First-principles data

beta-Ga2O3 [C2/m], Se on the O site (Se_O), on the O site with 3 Ga neighbours at a mean 1.91 Å, net spin 0 μB at charge +2 and 1 μB at charge +1 by HISS (remark: a lower electronic state was found; one charge is never the lowest (negative U); one vibration describes it poorly; such barriers missed their lab check, and real ones can be far lower) => Marcus activation energy for electron capture by the defect in charge state +2 0.00 eV
4H-SiC [P63mc], vanadium (V, which isn't a vacancy) on Si's site next to interstitial H, on the quasi-cubic site of Si, net spin 0 μB at charge +2 and 1 μB at charge +1 by r2SCAN (remark: such barriers missed their lab check, and real ones can be far lower) => Marcus activation energy for electron capture by the defect in charge state +2 1.48 eV, classical barrier to hole trapping by the defect in charge state +1, from configuration-coordinate curves 0.00 eV, hole capture barrier from Marcus theory (initial charge state +1) 0.01 eV
quartz (SiO2) [P3_221], complex formed by the H interstitial and C on the Si site (H_i–C_Si), net spin 0 μB at charge +1 and 1 μB at charge 0, in a metastable form at charge +1 by DD-r2SCAN (remark: it has rearranged away from the named sites; one charge is never the lowest (negative U); other motions may carry the capture; one vibration describes it poorly; such barriers missed their lab check, and real ones can be far lower) => Marcus activation energy for electron capture by the defect in charge state +1 0.22 eV
Si-I, complex formed by the C interstitial and a substitutional Au dopant (C_i–Au_Si), net spin 1 μB at charge 0 and 0 μB at charge -1 by HISS (remark: the spin is unsure; the same atoms are lower as another defect; may be a broken-symmetry spin state; such barriers missed their lab check, and real ones can be far lower) => Marcus activation energy for electron capture by the defect in charge state 0 0.80 eV
monoclinic ZrO2 [P21/c], Tc on Zr's site, net spin 2 μB at charge -3 and 1 μB at charge -4, in a metastable form at charge -3 by HSE06 (remark: one charge is never the lowest (negative U); the carrier changes its orbital on the way; one vibration describes it poorly; such barriers missed their lab check, and real ones can be far lower) => Marcus activation energy for electron capture by the defect in charge state -3 0.11 eV
C [Fd-3m], complex formed by the H interstitial and a substitutional As dopant (H_i–As_C), net spin 1 μB at charge +1 and 0 μB at charge 0, in a metastable form at charge +1 by r2SCAN (remark: the pair isn't bound at some charges; such barriers missed their lab check, and real ones can be far lower) => hole capture barrier from Marcus theory (initial charge state 0) 0.67 eV
cuprite (Cu2O), Mg on the Cu site (Mg_Cu), net spin 0 μB at charge +1 and 1 μB at charge 0 by DD-r2SCAN (remark: it has rearranged away from the named sites; such barriers missed their lab check, and real ones can be far lower) => Marcus activation energy for electron capture by the defect in charge state +1 0.44 eV, classical barrier to hole trapping by the defect in charge state 0, from configuration-coordinate curves 2.22 eV
bixbyite Y2O3, Sn on the Y site (Sn_Y), on the Y site with 6 O neighbours at a mean 2.28 Å, net spin 0 μB at charge -1 and 1 μB at charge -2 by r2SCAN (remark: one charge is never the lowest (negative U); from an extrapolated curve; such barriers missed their lab check, and real ones can be far lower) => Marcus activation energy for electron capture by the defect in charge state -1 0.29 eV
cubic GaAs, Sb on the Ga site (Sb_Ga), net spin 0 μB at charge +2 and 1 μB at charge +1 by DD-r2SCAN (remark: such barriers missed their lab check, and real ones can be far lower) => Marcus activation energy for electron capture by the defect in charge state +2 0.28 eV, classical barrier to hole trapping by the defect in charge state +1, from configuration-coordinate curves 0.43 eV, hole capture barrier from Marcus theory (initial charge state +1) 0.38 eV
bixbyite In2O3, C on the O site (C_O), net spin 1 μB at charge +5 and 0 μB at charge +4, in a metastable form at charge +4 by HISS (remark: it has rearranged away from the named sites; one charge is never the lowest (negative U); the same atoms are lower as another defect; an unsure charge correction; from an extrapolated curve; such barriers missed their lab check, and real ones can be far lower) => Marcus activation energy for electron capture by the defect in charge state +5 0.13 eV
alpha-GaN, complex formed by a Ga monovacancy and Ca on the Ga site (V_Ga–Ca_Ga), net spin 2 μB at charge -2 and 1 μB at charge -3 by HSE06 (remark: one charge is never the lowest (negative U); the pair isn't bound at some charges; such barriers missed their lab check, and real ones can be far lower) => Marcus activation energy for electron capture by the defect in charge state -2 0.16 eV, hole capture barrier from Marcus theory (initial charge state -3) 0.99 eV
rutile TiO2, Cu on the Ti site (Cu_Ti), net spin 1 μB at charge -2 and 0 μB at charge -3 by HISS (remark: the carrier changes its orbital on the way; depends on the cell's size; the host also self-traps holes; such barriers missed their lab check, and real ones can be far lower) => hole capture barrier from Marcus theory (initial charge state -3) 2.23 eV
ordered Hf0.5Zr0.5O2 [Pc], S on the O site (S_O), on the O site with 2 Hf + 1 Zr neighbours at a mean 2.11 Å, net spin 0 μB at charge +4 and 1 μB at charge +3, in a metastable form at charge +4 by r2SCAN (remark: it has rearranged away from the named sites; one charge is never the lowest (negative U); the host also self-traps holes; from an extrapolated curve; such barriers missed their lab check, and real ones can be far lower) => hole capture barrier from Marcus theory (initial charge state +3) 0.10 eV
sapphire (Al2O3), As on the Al site (As_Al), net spin 0 μB at charge +2 and 1 μB at charge +1 by DD-r2SCAN (remark: one charge is never the lowest (negative U); such barriers missed their lab check, and real ones can be far lower) => Marcus activation energy for electron capture by the defect in charge state +2 0.79 eV, classical barrier to hole trapping by the defect in charge state +1, from configuration-coordinate curves 1.55 eV, hole capture barrier from Marcus theory (initial charge state +1) 0.99 eV
monoclinic HfO2 [P2_1/c], complex formed by a Hf monovacancy and W on the Hf site (V_Hf–W_Hf), net spin 0 μB at charge -2 and 1 μB at charge -3 by HSE06 (remark: the host also self-traps holes; such barriers missed their lab check, and real ones can be far lower) => hole capture barrier from Marcus theory (initial charge state -3) 2.31 eV
zinc-blende GaP, Ni on the Ga site (Ni_Ga), net spin 3 μB at charge 0 and 2 μB at charge -1 by HSE06 (remark: such barriers missed their lab check, and real ones can be far lower) => hole capture barrier from Marcus theory (initial charge state -1) 0.04 eV
zinc-blende Si0.5Ge0.5, complex formed by a Ge monovacancy and B on the Ge site (V_Ge–B_Ge), an ordered alloy, net spin 1 μB at charge 0 and 0 μB at charge -1 by DD-r2SCAN (remark: the same atoms are lower as another defect; the spin is unsure; a lower electronic state was found; other motions may carry the capture; from an extrapolated curve; such barriers missed their lab check, and real ones can be far lower) => Marcus activation energy for electron capture by the defect in charge state 0 0.12 eV
beta-Si3N4 [P6_3/m], complex formed by the H interstitial and a Si monovacancy (H_i–V_Si), net spin 0 μB at charge +1 and 1 μB at charge 0, in a metastable form at charge 0 by HISS (remark: the same atoms are lower as another defect; other motions may carry the capture; such barriers missed their lab check, and real ones can be far lower) => Marcus activation energy for electron capture by the defect in charge state +1 1.64 eV
InGaZnO4 [P2/m], W on In's site next to interstitial O, with its cations ordered, on the In site with 6 O neighbours at a mean 2.19 Å, net spin 0 μB at charge +1 and 1 μB at charge 0, in a metastable form at charge +1 by r2SCAN (remark: one charge would lose its carrier to a band; from an extrapolated curve; such barriers missed their lab check, and real ones can be far lower) => Marcus activation energy for electron capture by the defect in charge state +1 0.29 eV, hole capture barrier from Marcus theory (initial charge state 0) 0.33 eV